DFT results

Q: What does DFT-r2SCAN give for the (100) surface of Ti3Pt3GaGeSi (Cm)?
A: The surface energy is 1.90 J/m2.

Task: estimate the HSE06, with r²SCAN's spin-orbit correction result for In2BeS4 (Fd-3m) (wavelength: 355, thickness: 2000, diameter: 50, bias: 3, gap: HSE06, bands: semilocal).
Answer: calculated band gap in the photodiode 2.27 eV